Computed values

PET-OMat-S (machine-learned potential) predicts that NiZnAs in Pmn2$_1$ has a V/N of 15.0 Å^3/atom.
r2SCAN meta-GGA predicts that LaAuZn2Si in Imm2 (-2.4% uniaxial strain along [100]) has a longest center-to-vertex distance in the Au coordination polyhedron of 2.601 angstrom and an average transverse strain of 0.751 %.
GGA-PBEsol gives Mo$_2$Co$_3$Si in P6$_3$/mmc (remark: doubtful: two programs disagree under PBEsol) a density of states within about 0.4 eV of the Fermi energy of 1.155 states/eV per atom.
r2SCAN meta-GGA predicts that Cr4Co8Sn3Si in R-3m has a formation energy of -0.03 eV per atom.